HSE06 predicts that Zn on Si's site next to interstitial Fe in diamond cubic Si (Fd-3m) (charge -1, spin 3/2, about C3v symmetry, nucleus: Si with 4 Si at 2.34 to 2.39 Å and 1 Fe at 2.46 Å, 2.46 Å from the atom with the most spin, mean of 3 alike) (remark: the isotropic part lacks core polarization) has an isotropic ²⁹Si hyperfine coupling a of -3.05 MHz and an axial ²⁹Si hyperfine coupling b (A∥ = a + 2b) of 1.00 MHz.